Within LDA, W3VS6Se2 (space group P3m1) is found to have a density of states within about 0.4 eV of the Fermi level of 0.206 states/eV per atom, a spin polarisation near the Fermi level of -4.70 % and a largest spin moment on one atom of 0.459 μB.